{"formula": "CoSbSe", "sg": "P2/m", "case": "(102) surface", "xc": "DFT (r2SCAN)", "work function [eV]": 4.88}